{"formula": "Cs2KGaF6", "sg": "Fm-3m", "xc": "HSE06+BSE", "binding energy of the first direct exciton [eV]": 1.810, "energy of the lowest optically active exciton [eV]": 7.173, "n_BSE(589 nm)": 1.552}
{"formula": "α-Na2CO3", "case": "-1.5% biaxial strain in the (0001) plane", "lab value": "unstrained Na2CO3 (C2/m): refractive index = 1.535 (powder)", "xc": "G0W0+BSE", "binding energy of the first direct exciton [eV]": 1.868, "n_BSE(589 nm)": 1.562}
{"formula": "Ba2LaNbO6", "sg": "C2/m", "case": "+3% uniaxial strain along [010]", "xc": "HSE06+BSE", "remark": "doubtful", "binding energy of the first direct exciton [eV]": 0.622, "n_BSE(589 nm)": 2.231}
{"formula": "HfO2", "sg": "Pa-3", "lab value": "HfO2 (phase not stated): refractive index = 1.95 (infrared)", "xc": "G0W0+BSE", "binding energy of the first direct exciton [eV]": 0.538, "energy of the lowest optically active exciton [eV]": 5.527, "589 nm reflectivity [%]": 14.17, "real part of the complex refractive index at 589 nm": 2.207}
{"formula": "BaAlBO3F2", "sg": "P63/m", "xc": "HSE06+BSE", "binding energy of the first direct exciton [eV]": 1.578, "n_BSE(589 nm)": 1.711}
{"formula": "C10H10Cl2CdN6O2", "sg": "P-1", "case": "at 1 GPa", "xc": "HSE06+BSE", "binding energy of the first direct exciton [eV]": 2.002}
{"formula": "CClN", "sg": "Pmmn", "case": "on the lattice of CBrN", "xc": "G0W0+BSE", "binding energy of the first direct exciton [eV]": 4.000, "energy of the lowest optically active exciton [eV]": 6.649, "n_BSE(589 nm)": 1.523}
{"formula": "Li6PO5I", "sg": "F-43m", "case": "+3% biaxial strain in the (001) plane, other dimensions held", "xc": "G0W0+BSE", "binding energy of the first direct exciton [eV]": 0.750, "energy of the lowest optically active exciton [eV]": 7.286, "n_BSE(589 nm)": 1.750}